transition-state theory on HSE06-D3(BJ)//r2SCAN+rVV10 with a ωB97M-V cluster correction predicts that the etch step (*Si)3Si• + NF3(g) → (*Si)3SiF + NF2(g) (the dangling bond taking F from NF3) on F-terminated Si(111) with one F per top-layer Si atom (in-plane supercell area: 1.15 nm2) (remark: r2SCAN+rVV10 missed its lab check on barriers; semilocal DFT tends to lower or remove radicals' barriers) has a log10 r (r in s⁻¹ per free site) from the gas phase at 1 Torr, 25 °C of -2.2, a log10 r (r in s⁻¹ per free site) from the gas phase at 1 Torr, 250 °C of 0.0, a log10 r (r in s⁻¹ per free site) from the gas phase at 1 Torr, 600 °C of 1.4 and a log10 of the first-order rate constant in s⁻¹ for reaction of the adsorbed reactant at 25 °C of 6.7.
transition-state theory on r2SCAN+rVV10 predicts that the reaction O-Si(nPr)Cl2* + H2O → O-Si(nPr)Cl(OH)* + HCl (co-reactant's ligand exchange; following O-H* + Si(nPr)Cl3 → O-Si(nPr)Cl2* + HCl; the grafted Si is bonded to one O of the surface) on α-cristobalite SiO2(101) with 4.9 single silanols per nm² (1.63 nm² cell) (remark: this method missed its lab check on barriers) has a log10 r (r in s⁻¹ per free site), from the gas phase at 1 Torr and 100 °C of -0.3, a log10 r (r in s⁻¹ per free site), from the gas phase at 1 Torr and 200 °C of 0.1, a log10 r (r in s⁻¹ per free site), from the gas phase at 1 Torr and 300 °C of 0.4, a log10 r (r in s⁻¹ per free site), from the gas phase at 1 Torr and 400 °C of 0.6, a log₁₀ of the first-order rate constant for reaction from the adsorbed state, in s⁻¹, at 100 °C of 3.0 and a log₁₀ of the first-order rate constant for reaction from the adsorbed state, in s⁻¹, at 200 °C of 4.9.
transition-state theory on r2SCAN+rVV10 predicts that the etch step (*GeCl)(*Si)2SiCl + HCl(g) → (*Si)2SiCl2 + *GeHCl (HCl breaking the Si-Ge dimer bond) on dimerized Si0.5Ge0.5(100)-(2×1) with all dimer atoms singly capped by chlorine (initial d(Si–Cl) = 2.05 Å, d(Si–Si) = 2.34 and 2.36 Å, d(Si–Ge) = 2.47 Å at the reacting Si, 2.47 Å bond cleaved, 1.22 nm² supercell) (remark: this method missed its lab check on barriers; one random arrangement of the alloy) has a log₁₀ of the barrier-crossing rate (s⁻¹ per free site) from the gas phase at 25 °C and 1 Torr of -22.1, a log₁₀ of the barrier-crossing rate (s⁻¹ per free site) from the gas phase at 250 °C and 1 Torr of -11.3, a log₁₀ of the barrier-crossing rate (s⁻¹ per free site) from the gas phase at 600 °C and 1 Torr of -5.5, a base-10 logarithm of the first-order rate constant in s⁻¹ for reaction of the adsorbed reactant at 25 °C of -15.5 and a base-10 logarithm of the first-order rate constant in s⁻¹ for reaction of the adsorbed reactant at 250 °C of -3.8.
transition-state theory on rev-vdW-DF2//r2SCAN+rVV10 predicts that the etch step (*Ge)2(*GeH)GeH + H2(g) → (*Ge)(*GeH)GeH2 + *GeH (H2 breaking the Ge-Ge back bond) on dimerized Ge(100)-(2×1) with one terminal Ge-H bond per dimer atom (lateral cell size: 1.28 nm²) (remark: r2SCAN+rVV10 missed its lab check on barriers) has a log₁₀ of the barrier-crossing rate (s⁻¹ per free site) from the gas phase at 25 °C and 1 Torr of -31.4, a log₁₀ of the barrier-crossing rate (s⁻¹ per free site) from the gas phase at 250 °C and 1 Torr of -15.6 and a log₁₀ of the barrier-crossing rate (s⁻¹ per free site) from the gas phase at 600 °C and 1 Torr of -7.1.